DFT results

amorphous In-Zn-O with In:Zn = 1:5, Zn atom (neighbours O at 1.95, 2.01, 2.03 and 2.15 Å; nearest metal Zn at 2.79 Å; 3.93 Å from the defect) at interstitial H (charge 0; as H on metal; nearest metals Zn at 1.7 Å, Zn at 1.7 Å, Zn at 2.4 Å, Zn at 2.7 Å and Zn at 2.8 Å) by r2SCAN (remark: a learned potential made the glass; the isotropic part lacks core polarization; this form is never the stable one in HSE06) → isotropic ⁶⁷Zn hyperfine coupling -7.7 MHz, principal ⁶⁷Zn hyperfine value (smallest in size) -6.0 MHz, principal ⁶⁷Zn hyperfine value (middle in size) -7.8 MHz, principal ⁶⁷Zn hyperfine value (largest in size) -9.4 MHz
Cu2O (space group Pn-3m), Cl on O's site next to interstitial H, in its lowest form at each charge by HSE06 (remark: the supercell may bias an open shell's anisotropy; not checked against measurements) → transition level above the valence band top at a hydrostatic volume change of -1.5% (+1/0) 0.402 eV, transition level above the valence band top at a hydrostatic volume change of +1.5% (+1/0) 0.407 eV, transition level above the valence band top at -2% biaxial strain in the (001) plane in the most favourable orientation (+1/0) 0.368 eV, transition level above the valence band top at +2% biaxial strain in the (001) plane in the most favourable orientation (+1/0) 0.315 eV, transition level above the valence band top at -1% strain under uniaxial stress along [110] in the most favourable orientation (+1/0) 0.369 eV, transition level above the valence band top at +1% strain under uniaxial stress along [110] in the most favourable orientation (+1/0) 0.380 eV
gas-phase reaction WO2 → WO + O by optB88-vdW//PBE0-D3(BJ) (remark: not checked against measurements; spin-orbit coupling is treated only roughly; a ground state's spin is unsure) → reaction enthalpy at 298 K 714.2 kJ/mol
amorphous SiO2 with 4.1 OH per nm², reaction O-H* + HfCpCl3 → O-Hf(C5H5)Cl2* + HCl (HfCpCl3 = trichloro(cyclopentadienyl)hafnium) at a full inhibitor layer of bis(dimethylamino)dimethylsilane (bound by SiMe2(NMe2)2 + H* → SiC4H12N* + C2H7N; 2.1 per nm²), 1.45 nm² cell, gas at 10 Pa by transition-state theory on r2SCAN+rVV10 (remark: not checked against measurements; one patch of a glass that a learned potential made; the slab has a lower form; with estimated vibrations) → log10 of the net rate per site in s⁻¹, ignoring competing reactions (150 °C) -5.8, log10 of the net rate per site in s⁻¹, ignoring competing reactions (250 °C) -5.2, log10 of the net rate per site in s⁻¹, ignoring competing reactions (350 °C) -4.8
gaseous AuO⁺, triplet, cation of: gold monoxide by ωB97X-D3(BJ) → Au-O distance 1.937 Å
the reaction NbCp(CO)2* → NbCp(CO)* + CO* on Si-terminated NbSi2(10-12) by r2SCAN+rVV10//rev-vdW-DF2 (remark: this method puts whole depositions too far uphill; the surface itself rearranges) → reaction energy (each species adsorbed separately) -0.44 eV
Sr(C5Me5)2 adsorbed on bare Cu(111), molecularly adsorbed at 0.67 per nm² by r2SCAN+rVV10 (remark: this method missed its lab check) → adsorption energy (negative if bound) -1.57 eV
gaseous HfCl3(OtBu), name: (tert-butoxo)trichlorohafnium by ωB97X-D3(BJ) → Hf-Cl distance (center to ligand) 2.342 Å, Hf-O distance 1.866 Å, smallest Cl-Hf-Cl angle 110 degrees, largest Cl-Hf-Cl angle 111 degrees, smallest Cl-Hf-O angle 108 degrees, largest Cl-Hf-O angle 109 degrees
MoO2Cl2 adsorbed on amorphous HfO2 with 6.7 OH per nm², coverage 0.84 per nm², intact by RPBE-D3//r2SCAN+rVV10 (remark: not checked against measurements; one small patch, and a learned potential made the glass) → adsorption energy (negative if bound) -1.18 eV
cleavage of a bond to H in SiHN(C(CH₃)(NCH₃))(CH₃)* forming SiN(C(CH₃)(NCH₃))(CH₃)* and H* on CsCl-type RuSi(110) terminated by a mixed Ru/Si layer by rev-vdW-DF2 (remark: not checked against measurements) → reaction energy (each species adsorbed separately) 0.33 eV
gaseous AlMe2(SiCl3), name: dimethyl(trichlorosilyl)aluminium by binary-encounter-Bethe (BEB) theory on Hartree-Fock orbitals with an ωB97M-V threshold (remark: not checked against measurements) → electron-impact ionization rate coefficient (Maxwellian electrons, kT = 2 eV) 4.1e-16 m³/s, electron-impact ionization rate coefficient (Maxwellian electrons, kT = 3 eV) 3.7e-15 m³/s, electron-impact ionization rate coefficient (Maxwellian electrons, kT = 5 eV) 2.6e-14 m³/s, electron-impact ionization rate coefficient (Maxwellian electrons, kT = 10 eV) 1.4e-13 m³/s
Si₂CN₄ (space group Aea2, orthorhombic), boron substitutional on nitrogen (B_N), Wyckoff 8b site, 1-fold coordinated by C, mean neighbour distance 1.21 Å by r2SCAN (remark: the spin is unsure) → unpaired electrons (charge +2) 0.0, unpaired electrons (charge +1) 1, unpaired electrons (charge 0) 2, unpaired electrons (charge -1) 1, unpaired electrons (charge -2) 0.0, local moment on the B atom (charge +1, in its PAW sphere) 0.25 μB
reaction CH3C* → CH3* + C* on Si-terminated TiSi(210) (axes b < c < a) by harmonic transition-state theory on rev-vdW-DF2 (remark: this method missed its lab check on barriers; the surface itself rearranges) → log10 of the backward rate constant in s⁻¹ (300 °C, per site at unit coverages) 3.2
germanium-alloyed rutile TiO₂ containing 1 Ge in place of Ti per 8 formula units, (101) film coherently strained to MoO₂, space group P1, axes of the ideal rutile cell by LDA (remark: the same calculation in r2SCAN+rVV10 missed its lab check; the cell is polar, so this may be a frozen ferroelectric's response; r2SCAN+rVV10 missed a lab check of how strain shifts anatase's soft mode; undoped rutile TiO2 comes out much too soft) → soft-mode frequency along a 47 cm-1, soft-mode frequency along b 47 cm-1, soft-mode frequency along c 75 cm-1, soft-mode share of the ionic permittivity along a 0.11, soft-mode share of the ionic permittivity along b 0.16, soft-mode share of the ionic permittivity along c 0.21
gaseous SnClI⁺, doublet, cation of: chloroiodotin by ωB97X-D3(BJ) → zero-point energy 0.040 eV
InGaZnO₄ (space group P2/m, monoclinic), lithium substitutional on zinc next to an indium vacancy (Li_Zn–V_In), with an ordered cation distribution, In sublattice site surrounded by 6 O at 2.19 Å on average, net spin moment 1 μB when the charge is -1 and 2 μB when it is -2, in a metastable geometry when it is -1 by DD-r2SCAN (remark: may be a broken-symmetry spin state; one charge is never the lowest (negative U); such values missed their lab check) → relaxation energy (charge -1, from the geometry of charge -2) 1.00 eV, Huang Rhys factor (charge -1, from the geometry of charge -2) 30, effective phonon energy (charge -1, along the -1/-2 configuration coordinate) 28 meV, relaxation energy (charge -2, from the geometry of charge -1) 1.42 eV, Huang Rhys factor (charge -2, from the geometry of charge -1) 41, effective phonon energy (charge -2, along the -1/-2 configuration coordinate) 31 meV
interstitial O at the asymmetric 86° grain boundary (8 -9 1 5)/(4 -3 -1 -15) in hcp Ru, site ranked 11 of 143 from the most stable by a learned potential, 0.97 solute atoms per nm² by PBEsol + Landauer transport (remark: the same calculation in r2SCAN missed its lab check on pure metals' clean boundaries) → specific resistance added to the clean boundary's -0.008 fΩ m², specific resistance 0.808 fΩ m², mean electron reflection probability (incident from the (8 -9 1 5) grain) 53.9 %, mean electron reflection probability (incident from the (4 -3 -1 -15) grain) 59.8 %, Landauer conductance per area 0.7041 ×10¹⁵ S/m²
H-terminated Ge(110) (one H per surface Ge atom), etch step (*Ge)(*GeH)2GeH + HBr(g) → (*Ge)(*GeH)2GeBr + H2(g) (HBr replacing H), simulation box with 1.36 nm² in-plane area by r2SCAN+rVV10 (remark: its k-points omit Γ, so the gap may be too wide) → lowest unoccupied level of the slab (after the step, with any gaseous product gone, relative to vacuum) -3.10 eV
H adatom on Ir(111) precovered with 15.5 Si atoms per nm², slab area 1.61 × 10⁻¹⁴ cm² per cell by optB88-vdW//rev-vdW-DF2 (remark: the same calculation in rev-vdW-DF2 missed its lab check on clean surfaces) → formation energy (against H2(g)) -0.02 eV
amorphous indium gallium zinc oxide with an atomic ratio of In:Ga:Zn = 1:3:2, Ga atom (bonded to 5 O; 3.91 Å from the defect) at an O vacancy holding two H (charge 0; as two H on metals; the missing O was bonded to 2 Ga and 1 Zn; nearest metals Ga at 1.7 Å, Zn at 2.0 Å, Ga at 2.0 Å, Ga at 3.1 Å and In at 3.4 Å) by HSE06 on r2SCAN geometries (remark: such values missed their lab check; a learned potential made the glass) → quadrupole coupling C_Q of ⁷¹Ga 9.3 MHz
diamond cubic Si, arsenic on a lattice site next to a single vacancy (As_Si–V_Si), charge 0, spin 1/2, about Cs symmetry, nucleus: Si with 3 Si at 2.34 Å, with the most spin by HSE06 (remark: the isotropic part lacks core polarization) → principal ²⁹Si hyperfine value (smallest in size) -256 MHz, principal ²⁹Si hyperfine value (middle in size) -257 MHz, principal ²⁹Si hyperfine value (largest in size) -428 MHz
LaAg3Al2 (space group P6/mmm), r2SCAN structure by LAK → mean Fermi velocity 5.70 ×10⁵ m/s
a-Al₂O₃/a-InGaZn₄O₇ interface with a nearby oxygen vacancy, 0.4 angstroms inside the Al₂O₃ (amorphous) from interface 2 by r2SCAN (remark: one site in one model; one charge is only metastable; a nearby site is lower; a lower state of another sort isn't counted; includes a wider rearrangement of the stack; an unsure charge correction; a lower structure may be missing; the same calculation in HSE06 missed its lab check) → transition level above valence band of amorphous InGaZn4O7 (+2/+1) 2.62 eV, transition level above valence band of amorphous InGaZn4O7 (+2/0) 2.00 eV
gas-phase dissociative ionization e⁻ + Ge(OEt)4 → Ge(OEt)3⁺ + OEt + 2 e⁻ by B2GP-PLYP-D3(BJ)//ωB97X-D3(BJ) (remark: not checked against measurements; a structure keeps a stray imaginary mode) → thermochemical threshold energy at 0 K 10.61 eV
gas-phase reaction Al(iPr-amd)Cl2 → AlCl2 + iPr-amd, iPr-amd: N,N'-diisopropylacetamidinate by r2SCAN-D4//PBE0-D3(BJ) (remark: not checked against measurements) → reaction enthalpy at 298 K 501.9 kJ/mol
aqueous cleavage of the Si-N bond of Si(NHSiH3)3-NH2 (a cluster model of silicon nitride) by H2O2 (keeping its O-O bond), associative pathway, 3 additional explicit waters, etchant concentration 1 mol/L by PBE0-D3(BJ)/SMD//B3LYP-D4 (remark: this method missed its lab check; ωB97M-V's Si-N barriers are far below those from measured etch rates) → Gibbs energy barrier at 25 °C (largest rise from the reactants or any minimum reached first) 54.1 kJ/mol, log10 of the Eyring rate per bond in s⁻¹ (25 °C, 1 mol/L of etchant) 3.3
substitutional Si on the P site in freestanding single-layer black phosphorus by r2SCAN+rVV10 (remark: depends on the cell's size; such values missed their lab check) → transition level above valence band (+1/0) -0.30 eV, transition level below conduction band (+1/0) 1.33 eV, transition level relative to the vacuum level (+1/0) -5.49 eV
wurtzite GaN (space group P6₃mc, hexagonal), copper substitutional on gallium (Cu_Ga), charge 0, spin 1, about Cs symmetry, nucleus: Ga with 4 N at 1.91 to 1.95 Å, 3.22 Å from the atom with the most spin, mean of 2 alike by HSE06 (remark: the isotropic part lacks core polarization) → principal ⁶⁹Ga hyperfine value (smallest in size) -7.97 MHz, principal ⁶⁹Ga hyperfine value (middle in size) -9.82 MHz, principal ⁶⁹Ga hyperfine value (largest in size) -10.1 MHz
SiH₄ on Si-terminated C54 TiSi₂(111) with 8.8 preadsorbed Si atoms per nm², slab area 1.36 × 10⁻¹⁴ cm² per cell by optB88-vdW//rev-vdW-DF2 (remark: the same calculation in rev-vdW-DF2 missed its lab check on clean surfaces; a pose with a barely broken bond is lower; an adsorbed state may be short-lived) → change in adsorption energy from the clean surface (positive if weaker) -0.03 eV
amorphous indium gallium zinc oxide with an atomic ratio of In:Ga:Zn = 2:1:1, Zn atom (bonded to 4 O; 3.73 Å from the defect) at interstitial H (charge +1; as a hydroxyl; nearest metals In at 2.6 Å, In at 2.8 Å, Ga at 2.8 Å, In at 2.9 Å and Ga at 3.1 Å) by r2SCAN (remark: not checked against measurements; a learned potential made the glass; without the cell's charged background, about 0.2 eV higher per unit of positive charge; with the core hole its sign may differ) → initial-state Zn 1s binding-energy shift (relative to its element's mean in the defect-free film) -0.09 eV, initial-state Zn 1s binding-energy shift (relative to the same atom without the defect) 0.17 eV
substitutional N on the O site in amorphous Ga-Zn-O (Ga:Zn = 5:1), site: O, original bonds: O–Ga 1.87 Å, O–Ga 1.93 Å, O–Ga 1.95 Å by HSE06 (relaxed in HSE06) (remark: a learned potential made the glass; not checked against measurements, and a related check on crystals missed; one site in one model) → effective correlation energy U -0.03 eV
6R-CaGe₂ (space group R3̄m, rhombohedral), r²SCAN geometry by r2SCAN + spin-orbit coupling → mean Fermi velocity 4.60 ×10⁵ m/s